CaGe3S4 [Pm] by DFT (LDA) (remark: doubtful: this method may have relaxed the cell to another structure than the given one) -> energy of formation -0.85 eV per atom
CoGeNi [Pmc21] by r2SCAN+rVV10 (remark: doubtful: it includes the strain energy of another functional's geometry) -> energy of formation -0.12 eV per atom
GeSSe3Zr [P1] by r2SCAN+D3(BJ) (remark: doubtful: it includes the strain energy of another functional's geometry) -> energy of formation -0.87 eV per atom
Cd2Ga9La3Zn [F222] by MACE-MPA-0 (machine-learned potential) -> energy of formation -0.50 eV per atom
CoCu3NiPt [Cm] by DFT (r2SCAN) -> energy of formation 0.00 eV per atom
AuMgSc2 [P4/mmm] by hybrid DFT (HSE06) -> energy of formation -0.49 eV per atom
TaW7 [Pm-3] by rev-vdW-DF2 (remark: doubtful: it includes the strain energy of another functional's geometry) -> energy of formation 0.11 eV per atom
6R-CaSi2 [R-3m] by r2SCAN-L (remark: doubtful: it includes the strain energy of another functional's geometry) -> energy of formation -0.40 eV per atom [observed: formation enthalpy -151.04 kJ/mol, or -0.52181 eV/atom]